With DFT-LDA, we obtain for the (10-11) surface of Ag2Cu2In (R-3m) (10.0 Å film) a density of electronic states g(E) within roughly 0.2 eV on either side of the Fermi level of 0.283 states/eV per atom.
With DFT-LDA, we obtain for Mg12S10TeSe (C2, No. 5) (remark: doubtful: it includes the strain energy of another functional's geometry) a heat of formation of -1.3 eV atom⁻¹.
With GGA-PBEsol, we obtain for Si at the B position (SiB) in In3BN4 (P-43m, No. 215) (substitution level 1/8) a density of electronic states g(E) within roughly 0.4 eV on either side of the Fermi level of 0.100 states/eV per atom.
Calculations on O substituting for N in Zr2N (I41/amd) (1 in 10) with r²SCAN yield a lattice parameter a of 4.524 Å, a unit cell dimension c of 9.600 Å, an average bond length at the dopant site (6 nearest neighbors) of 2.277 Å and a ΔV/V (per-atom volumes) of -0.241 %.
Calculations on BaYF5 (P4/mmm, No. 123) with DD-RSH-CAM yield a calculated maximum gap around the Fermi energy of 11.91 eV and a calculated electronic gap between occupied and empty levels of 11.91 eV.
Calculations on the AuSn4Sb(1 1 0) surface (C2/c, No. 15) (11.4 Å thick) with r²SCAN yield a density of electronic states g(E) within roughly 0.2 eV on either side of the Fermi level of 0.416 states/eV per atom.
With HSE, we obtain for the Rb2LiRhBr6(11-20) surface (P-3m1, No. 164) (14.5 Å thick) a γ_surf of 0.1 J/m2.
Calculations on In at the Pd position (InPd) in CaPt3PdB (P6/mmm, No. 191) (substitution level 1/6) with GGA-PBEsol (remark: doubtful) yield a substitutional energy of -1.1 eV.
With r2SCAN+rVV10, we obtain for the neutral Al vacancy (VAl) in ordered In0.6Al0.4N (Imm2, No. 44) (30-atom supercell, elemental reference states) a ΔEf of 9.2 eV.
Calculations on the cubic Pt3Al(3 1 1) surface (4.7 Å thick) with HISS (remark: doubtful: it includes the strain energy of another functional's geometry) yield a γ_surf of 2.1 J/m2.
With GGA-PBEsol, we obtain for Sb at the Si position (SbSi) (next to 8 Mo and 2 P) in Mo10Si5P (I422, No. 97) (substitution level 1/15) a density of electronic states g(E) within roughly 0.4 eV on either side of the Fermi level of 0.715 states/eV per atom.
Calculations on the Sc6IrAs2(10-10) surface (P-62m, No. 189) (19.0 Å thick) with r2SCAN+D3(BJ)-ATM+SOC (remark: doubtful: it includes the strain energy of another functional's geometry) yield a γ_surf of 1.1 J/m2.
Calculations on a neutral Cu-on-Pt antisite in RhPt2Cu5 (I4/mmm) (32-atom cell) with GGA-PBEsol yield a density of electronic states g(E) within roughly 0.4 eV on either side of the Fermi level of 0.798 states/eV per atom.
Calculations on the A15 iron(0 0 1) surface (7.2 Å thick) with r²SCAN yield a mean nearest-neighbour distance of 2.327 Å, a vertical distance between the film's topmost and bottommost nuclei of 6.898 Å and a separation of the closest pair of atoms of 2.262 Å.
With GGA-PBEsol, we obtain for the (11-20) surface of Ga3Al2P2Sb3 (R3m) (6.2 Å film) an E_vac − E_CBM of 4.9 eV.
Calculations on neutral antisite Pd on the Al sublattice (PdAl) in BaPdZnAl (R3m, No. 160) (32-atom simulation cell) with r²SCAN yield an average outward displacement of the defect's nearest neighbors of 0.029 Å and a greatest distance moved by any host atom of 0.218 Å.
Calculations on the NbNiSi(0 0 1) surface (Pnma, No. 62) (7.0 Å thick) with vdW-DF-cx yield a work function of 4.0 eV.
With r²SCAN, we obtain for a sheet of ZrSnSe4 a lattice parameter a of 6.623 Å, a b lattice parameter of 7.727 Å and a distance between the outermost atomic planes of 3.173 Å.
Calculations on a neutral Na-on-Ir antisite in NaBaIrH6 (F-43m) (72-atom cell) with r2SCANh yield a calculated maximum gap around the Fermi energy of 2.962 eV, a calculated electronic gap between occupied and empty levels of 0.696 eV, a total spin magnetic moment of the cell of 2 μ_B and a maximum local spin moment of 0.141 μ_B.
With GGA-PBEsol, we obtain for Si at the Ga position (SiGa) in InGa2As2Sb (I-4m2, No. 119) (substitution level 1/10) (remark: doubtful) a substitutional energy of 0.8 eV.
Calculations on Al4AsPSb2 (P2/m, No. 10) with DFT-LDA yield a density of electronic states g(E) within roughly 0.4 eV on either side of the Fermi level of 0.354 states/eV per atom.
Calculations on the Ga2SSeTe(0 1 0) surface (Cm, No. 8) (5.8 Å thick) with GGA-PBEsol yield a γ_surf of 0.4 J/m2.
Calculations on a neutral Ni vacancy (10-fold site) in YFe4Ni8 (C2/m) (26-atom cell) with GGA-PBEsol (remark: doubtful: it relaxed to a cell whose proportions differ from the given one's by over 8%) yield a density of electronic states g(E) within roughly 0.4 eV on either side of the Fermi level of 1.065 states/eV per atom, a spin polarization ratio near the Fermi energy of -45.74 %, a total spin magnetic moment of the cell of 26.48 μ_B and a maximum local spin moment of 2.449 μ_B.
With r²SCAN, we obtain for Bi at the Zr position (BiZr) in zirconium germanate (I41/a, No. 88) (doped with 25% bismuth) a lattice parameter a of 4.905 Å, a unit cell dimension c of 10.78 Å, an average bond length at the dopant site (8 nearest neighbors) of 2.319 Å and a ΔV/V (per-atom volumes) of 3.116 %.
Calculations on Y3AuAl3Ge2 (P-62m, No. 189) with r²SCAN yield a V/N of 20 A^3/atom.
Calculations on Zr2Ta4C5Si (Pm, No. 6) with OFR2 yield a density of electronic states g(E) within roughly 0.4 eV on either side of the Fermi level of 0.310 states/eV per atom.
With r²SCAN, we obtain for a neutral F interstitial in Cd3HgZn4S8 (Pm) (32-atom cell) a greatest distance moved by any host atom of 0.262 Å.
Calculations on K at the Ba position (KBa) in cubic perovskite BaMoO3 (doped with 25% potassium) with GGA-PBEsol yield a density of electronic states g(E) within roughly 0.4 eV on either side of the Fermi level of 0.355 states/eV per atom.
Calculations on Cu substituting for Pd in MgPd3Au3 (P63/m) (1 in 12) with r²SCAN yield a lattice parameter a of 7.463 Å, a unit cell dimension c of 4.702 Å, an average bond length at the dopant site (12 nearest neighbors) of 2.809 Å and a ΔV/V (per-atom volumes) of -0.544 %.
Calculations on Sb at the Zn position (SbZn) (next to 2 Br and 2 Cl) in ordered ZnCl1.5Br0.5 (Pmm2, No. 25) (substitution level 1/8) with HSE06+D3(BJ) (remark: doubtful: it includes the strain energy of another functional's geometry) yield a substitutional energy of 3.0 eV.
Calculations on the (11-20) surface of Mg2B (P-3m1) (6.3 Å film) with PET-MAD-S 1.6 (machine-learned potential) yield a γ_surf of 1.2 J/m2.
With HSE, we obtain for a neutral interstitial H atom (H_i) in LaRhAl5 (P4/mmm, No. 123) (28-atom supercell, elemental reference states) (remark: doubtful: it includes the strain energy of another functional's geometry) a ΔEf of 0.1 eV.